ordered Sn0.5Ge0.4Si0.1 (Cm, no. 8), Sb_Sn center (site 5 of 5), 10% Sb doping | hybrid DFT (HSE06) | density of states N(E) averaged over approximately E_F ± 0.4 eV: 0.223 states/eV per atom
Hf3Se4Te2 (P3m1, no. 156) | TM | density of states N(E) averaged over approximately E_F ± 0.4 eV: 0.181 states/eV per atom
Ge13Sn (Imm2, no. 44), neutral Ge_i center, 28-site supercell | optB88-vdW | density of states N(E) averaged over approximately E_F ± 0.4 eV: 0.251 states/eV per atom
GeHf2 (I4/mcm, no. 140), Ru_Hf center, sublattice concentration 1/16 | DFT (r2SCAN) | density of states N(E) averaged over approximately E_F ± 0.4 eV: 0.462 states/eV per atom
La2MgSn8 (Cmmm, no. 65), Sb_Sn center (site 2 of 3), sublattice concentration 1/24 | DFT-LDA | density of states N(E) averaged over approximately E_F ± 0.4 eV: 0.502 states/eV per atom
CaLa2NSn (P2/m, no. 10), S_N center, sublattice concentration 1/6 | DFT-LDA | density of states N(E) averaged over approximately E_F ± 0.4 eV: 0.582 states/eV per atom
GaNiSc2 (P4/mmm, no. 123) | DFT (r2SCAN) | density of states N(E) averaged over approximately E_F ± 0.4 eV: 0.571 states/eV per atom
NiV7 (Im-3m, no. 229), neutral v_V center (next to 2 Ni and 6 V), 32-site supercell | DFT (PBEsol) | density of states N(E) averaged over approximately E_F ± 0.4 eV: 1.366 states/eV per atom
Mg2B (P-3m1), Ga substituting for B, 1 in 18 | optB88-vdW | density of states N(E) averaged over approximately E_F ± 0.4 eV: 0.317 states/eV per atom
AgCu6Pt (P4/mmm, no. 123), neutral V_Ag center, 32-site supercell | DFT (PBEsol) | density of states N(E) averaged over approximately E_F ± 0.4 eV: 0.325 states/eV per atom
Bi2HfPd9 (P4/mmm, no. 123) | DFT (r2SCAN) | density of states N(E) averaged over approximately E_F ± 0.4 eV: 0.456 states/eV per atom
Co3Fe5 (P4/mmm, no. 123), neutral V_Co center (site 1 of 2), 32-site supercell | DFT (r2SCAN) | density of states N(E) averaged over approximately E_F ± 0.4 eV: 0.371 states/eV per atom | spin polarization P close to the Fermi level: -30.55 % | total magnetic moment per cell: 75.19 μB | maximum atom-resolved spin moment: 3.042 μB